1. bare amorphous InGaZnO4, surface Ga atom (bonded to 3 O, and to F of the adsorbate; 1.7 Å below the adsorbate-free surface's top heavy atom; one of 2 alike) beside reacted NF3 (split into NO (with O from the slab, on O), F (on In and Zn) and 2 × F (on Ga)), coverage 0.86 per nm²: PBEsol ΔSCF on r²SCAN+rVV10 geometries (remark: its lab check passed, but had no case like this; one small patch, and a learned potential made the glass; its calibration, in a metal, may not carry over; other products may be lower) core-level Ga 2p3/2 binding energy (from the vacuum level of the adsorbate-free surface, calibrated to one measured line) 1122.66 eV
2. Ir(111) (clean surface), Ga atom (bonded to 3 C) of intact adsorbed GaMe3, θ = 0.98 nm⁻²: RPBE ΔSCF on r²SCAN+rVV10 geometries (remark: its lab check passed, but had no case like this; its calibration, in a metal, may not carry over; at best metastable, as a reacted form is lower; a charge-transfer final state, so the main line may lie higher) core-level Ga 2p3/2 binding energy (from the Fermi level, calibrated to one measured line) 1117.06 eV
3. (0001)-oriented α-Al$_2$O$_3$ with its surface hydroxylated to 15.3 bridging OH per nm², Ga atom (bonded to C, and to O of the surface) of intact adsorbed GaMe, θ = 0.73 nm⁻²: PBEsol ΔSCF on r²SCAN+rVV10 geometries (remark: its lab check passed, but had no case like this; its calibration, in a metal, may not carry over) core-level Ga 2p3/2 binding energy (from the vacuum level of the adsorbate-free surface, calibrated to one measured line) 1121.49 eV
4. bare (010)-oriented β-Ga$_2$O$_3$ surface, surface Ga atom (bonded to 3 O, and to Cl of the adsorbate; 0.1 Å below the adsorbate-free surface's top heavy atom; one of 2 alike) beside the adsorbed product of the step HfCl4 → HfCl3* + Cl*, θ = 0.73 nm⁻²: PBEsol ΔSCF on r²SCAN+rVV10 geometries (remark: its lab check passed, but had no case like this; the surface is metastable, as it has a lower form; its calibration, in a metal, may not carry over; the product may have lower forms) core-level Ga 2p3/2 binding energy (from the vacuum level of the adsorbate-free surface, calibrated to one measured line) 1123.54 eV
5. Cu(111) (clean surface), Ga atom (bonded to 3 C, and to 3 Cu of the surface) of intact adsorbed GaEt3, θ = 1.14 nm⁻²: RPBE ΔSCF on r²SCAN+rVV10 geometries (remark: its lab check passed, but had no case like this; its calibration, in a metal, may not carry over) core-level Ga 2p3/2 binding energy (from the Fermi level, calibrated to one measured line) 1115.54 eV
6. bare NiSi(010), in the setting Pnma, whose b is the shortest axis, Ga atom (in C2H5Ga; bonded to C, and to 2 Ni of the surface) of reacted GaEt3 (split into C2H5Ga (on Ni) and 2 × C2H5 (on Si)), coverage 0.89 per nm²: r²SCAN ΔSCF on r²SCAN+rVV10 geometries (remark: its lab check passed, but had no case like this; the thin slab distorts; the surface is metastable, as it has a lower form; its calibration, in a metal, may not carry over; other products may be lower) core-level Ga 2p3/2 binding energy (from the Fermi level, calibrated to one measured line) 1116.63 eV
7. GaN(10$\bar{1}$0) with one NH$_2$ adsorbed at each top-layer Ga site and one H at each top-layer N site, surface Ga atom (bonded to 4 N; 2.7 Å below the surface's top heavy atom; one of 6 alike): r²SCAN ΔSCF on r²SCAN+rVV10 geometries (remark: its lab check passed, but had no case like this; its calibration, in a metal, may not carry over) core-level Ga 2p3/2 binding energy (from the vacuum level, calibrated to one measured line) 1121.24 eV
8. bare (100)-oriented silicon surface with asymmetric dimers in a primitive (2×2) pattern, Ga atom (in C4H10Ga; bonded to 2 C, and to Si of the surface) of reacted GaEt3 (split into C4H10Ga (on Si) and C2H5 (on Si)), θ = 0.85 nm⁻²: PBEsol ΔSCF on r²SCAN+rVV10 geometries (remark: its lab check passed, but had no case like this; its calibration, in a metal, may not carry over; other products may be lower) core-level Ga 2p3/2 binding energy (from the vacuum level of the adsorbate-free surface, calibrated to one measured line) 1121.70 eV
9. bare GaAs(110), surface Ga atom (bonded to 3 As, and to O of the adsorbate; 0.5 Å below the adsorbate-free surface's top heavy atom) beside intact adsorbed acetic acid, coverage 0.74 per nm²: r²SCAN ΔSCF on r²SCAN+rVV10 geometries (remark: its lab check passed, but had no case like this; its calibration, in a metal, may not carry over) core-level Ga 2p3/2 binding energy (from the vacuum level of the adsorbate-free surface, calibrated to one measured line) 1122.01 eV
10. Ru(0001)-(2×2) with 0.25 ML of O in hcp sites, Ga atom (bonded to 3 C, and to O of the surface) of intact adsorbed GaEt3, θ = 0.99 nm⁻²: r²SCAN ΔSCF on r²SCAN+rVV10 geometries (remark: its lab check passed, but had no case like this; its calibration, in a metal, may not carry over; at best metastable, as a reacted form is lower) core-level Ga 2p3/2 binding energy (from the Fermi level, calibrated to one measured line) 1115.93 eV